Calculated properties

ordered MgSbSe2.5S0.5, two-dimensional (2D) nanosheet; PBE+D3 (remark: doubtful: it includes the strain energy of another functional's geometry); E_mix (reference: MgSbSe3 and MgSbS3 sheets of the same type): 0.700 meV/atom